Calculated properties

With r2SCAN+rVV10, we obtain for the reaction Sn(SCH3)* + F* + CH3SH(g) → Sn(SCH3)2* + HF(g) at a top Sn atom (originally bonded to 6 F) on SnF4(001) (1.65 nm² cell) (remark: not checked against measurements; a state may be metastable) an energy of reaction for ligand uptake of 0.28 eV.
With ωB97M-V//r2SCAN+rVV10, we obtain for the reaction Y(CF3COO)* + CF3COOH(g) → Y(CF3COO)2* + H* (on O) at a top Y atom (originally bonded to 5 O) on clean Y2O3(111) slab with the bixbyite structure (1.94 nm² cell) (remark: not checked against measurements; a state may be metastable) an energy of reaction for ligand uptake of -1.99 eV.
With rev-vdW-DF2//r2SCAN+rVV10, we obtain for the reaction AlCl3* + THF(g) → AlCl3(THF)* at a top Al atom (originally bonded to 3 O) on clean (0001) facet of α-Al2O3 (1.37 nm² cell) (remark: not checked against measurements; a state may be metastable) an energy of reaction for ligand uptake of 1.38 eV.
With r2SCAN+rVV10, we obtain for the reaction Al(acnac)2* + F* + Hacnac(g) → Al(acnac)3* + HF(g) (acnac = 4-iminopent-2-en-2-olate) at a top Al atom (originally bonded to 6 F) on α-AlF3(01-12) at its sixfold site (1.92 nm² cell) (remark: not checked against measurements; a state may be metastable; crowded by its periodic images) an energy of reaction for ligand uptake of 2.02 eV.
With HSE06-D3(BJ)//r2SCAN+rVV10, we obtain for the reaction Si(HCOO)* + HCOOH(g) → Si(HCOO)2* + H* (on O) at a top Si atom (originally bonded to 4 O) on amorphous SiO2 with 1.4 free OH groups per square nanometre (1.45 nm² cell) (remark: not checked against measurements; a state may be metastable; another Si also takes a fifth neighbour, which the equation doesn't show; one patch of a glass that a learned potential made; the site is in a strained three-membered ring; the surface is metastable, as it has a lower form) an energy of reaction for ligand uptake of -0.54 eV.
Calculations on the reaction Zr* + PEt3(g) → Zr(PEt3)* at a top Zr atom (originally bonded to 6 F) on β-ZrF4(100) (1.54 nm² cell) with RPBE//r2SCAN+rVV10 (remark: not checked against measurements) yield an energy of reaction for ligand uptake of -0.28 eV.
Calculations on the reaction Ti* + F* + H2(g) → TiH* + HF(g) at a top Ti atom (originally bonded to 4 O and 2 F) on fluorinated anatase TiO2(101), with 10.3 F per nm² (1.16 nm² cell) with rev-vdW-DF2//r2SCAN+rVV10 (remark: not checked against measurements; a state may be metastable) yield an energy of reaction for ligand uptake of 1.76 eV.
Calculations on the reaction Zr(acnac)* + F* + Hacnac(g) → Zr(acnac)2* + HF(g) (acnac = 4-iminopent-2-en-2-olate) at a top Zr atom (originally bonded to 6 F; already out on the surface, 6.4 Å from its lattice site) on fluorinated monoclinic ZrO2(-111), with 18.0 F per nm² (in a rebuilt form of the surface, 1.33 nm² cell) with rev-vdW-DF2//r2SCAN+rVV10 (remark: not checked against measurements; includes a rearrangement of the surface; the surface has many rebuilt forms, and lower ones may exist; the surface is metastable, as it has a lower form) yield an energy of reaction for ligand uptake of -0.48 eV.
Calculations on the reaction SrI* + F* + SiI4(g) → SrI2* + SiFI3(g) at a top Sr atom (originally bonded to 7 F) on SrF2(111) (1.29 nm² cell) with ωB97M-V//r2SCAN+rVV10 (remark: not checked against measurements; a state may be metastable) yield an energy of reaction for ligand uptake of -0.67 eV.
With r2SCAN+rVV10, we obtain for the reaction Al* + F* + HCOOH(g) → Al(HCOO)* + HF(g) at a top Al atom (originally bonded to 3 N and 3 F) on AlN(0001) with three F for every four top Al atoms (1.33 nm² cell) (remark: not checked against measurements; the polar slab has an unscreened field) an energy of reaction for ligand uptake of -1.58 eV.
Calculations on the reaction Ga(OCH3)2* + F* + Si(CH3)3(OCH3)(g) → Ga(OCH3)3* + SiF(CH3)3(g) at a top Ga atom (originally bonded to 6 F) on GaF3 (01-12) facet at its site of sixfold coordination (2.01 nm² cell) with rev-vdW-DF2//r2SCAN+rVV10 (remark: not checked against measurements; a state may be metastable) yield an energy of reaction for ligand uptake of -0.16 eV.
Calculations on the reaction La(acnac)2* + Cl* + Hacnac(g) → La(acnac)3* + HCl(g) (acnac = 4-iminopent-2-en-2-olate) at a top La atom (originally bonded to 8 Cl) on LaCl3(10-10) (1.96 nm² cell) with r2SCAN+rVV10 (remark: not checked against measurements; a state may be metastable) yield an energy of reaction for ligand uptake of 0.69 eV.
Calculations on the reaction Ag* + pyridine(g) → Ag(py)* (py = pyridine) at a top Ag atom (originally bonded to 4 Cl) on AgCl(100) (1.81 nm² cell) with RPBE//r2SCAN+rVV10 (remark: not checked against measurements; the whole slab distorted, so it may not be the real surface) yield an energy of reaction for ligand uptake of 0.02 eV.
With rev-vdW-DF2//r2SCAN+rVV10, we obtain for the reaction Co* + N2H4(g) → Co(N2H4)* at a top Co atom (originally bonded to 5 Cl) on CoCl2(10-14) (1.49 nm² cell) (remark: not checked against measurements) an energy of reaction for ligand uptake of -1.14 eV.
With rev-vdW-DF2//r2SCAN+rVV10, we obtain for the reaction Sc(THF)* + THF(g) → Sc(THF)2* at a top Sc atom (originally bonded to 5 F) on fivefold site on the (100) surface of ScF3 (1.62 nm² cell) (remark: not checked against measurements; a state may be metastable; includes a rearrangement of the surface) an energy of reaction for ligand uptake of 0.17 eV.
With r2SCAN+rVV10, we obtain for the reaction Mg(OiPr)* + iPrOH(g) → Mg(OiPr)2* + H* (on O) at a top Mg atom (originally bonded to 5 O) on clean MgO(100) slab (1.41 nm² cell) (remark: not checked against measurements; a state may be metastable) an energy of reaction for ligand uptake of -1.74 eV.